{"compound": "Zn2NiPd", "space_group": "#123", "system": "uniaxial strain ε = +0.8% along [110]", "method": "GGA-PBE", "mean ε_trans [%]": -0.245}
{"compound": "BaSc2ZrO6", "space_group": "P21/c", "method": "GGA-PBEsol", "average nearest-neighbor distance at the 4-coordinate Ba site [Å]": 2.689}